{"compound": "Sc₄Ni₂PtAu", "space_group": "R3̄m", "method": "r2SCAN meta-GGA", "net magnetization [μ_B/atom]": 0.0}
{"compound": "V₂AuGa", "space_group": "P4/nmm", "method": "r2SCAN meta-GGA", "net magnetization [μ_B/atom]": 0.0}